HSE06 on r2SCAN geometries predicts that a Zn atom (bonded to 4 O; 3.63 Å from the defect) at an O vacancy holding two H (charge +2; as one H on metal and a hydroxyl; the missing O was bonded to 4 In; nearest metals In at 2.2 Å, In at 2.2 Å, In at 2.5 Å, Zn at 3.0 Å and In at 3.1 Å) in In-Ga-Zn oxide (amorphous, 2:1:3 metal atomic ratio) (remark: such values missed their lab check; a learned potential made the glass; includes a lasting rearrangement of the glass) has a ⁶⁷Zn C_Q of 16.3 MHz. PW6B95-D3(BJ)//ωB97X-D3(BJ) gives an intermediate of the gas-phase protolysis TiCpCl3 + N2H4 → Ti(NH2NH)CpCl2 + HCl (singlet, whose only reacting bonds are the old H-N and the new Ti-N) (remark: not checked against measurements) an enthalpy at 298 K with respect to the infinitely separated reactants of -19.7 kJ mol⁻¹. LAK ΔSCF on r2SCAN geometries predicts that a Zn atom (with a share of the trapped electrons; neighbours O at 2.04, 2.05 and 2.11 Å; nearest metal Zn at 2.58 Å; 1.67 Å from the defect) at an O vacancy (charge 0; the missing O was bonded to 3 Zn; nearest metals Zn at 1.6 Å, Zn at 1.7 Å, Zn at 2.1 Å, Zn at 3.0 Å and Zn at 3.0 Å) in amorphous In-Ga-Zn oxide (In:Ga:Zn = 1:1:4) (remark: not checked against measurements; a learned potential made the glass) has a ΔBE(Zn 2p) relative to the Zn mean in the defect-free film of -0.23 eV. r2SCAN+rVV10//rev-vdW-DF2 predicts that the reaction Ru(CH2CHCHCH2)(PhEt)(g) + 32/3 O3(g) → Ru(s) + 12 CO2(g) + 8 H2O(g) (PhEt: ethylbenzene) (remark: this method missed its lab check, putting depositions too far uphill) has a reaction energy from total electronic energies of -85.45 eV, a ΔG at 200 °C with each gas at 1 bar of -90.55 eV, a ΔG at 300 °C with each gas at 1 bar of -91.71 eV and a ΔG at 400 °C with each gas at 1 bar of -92.85 eV.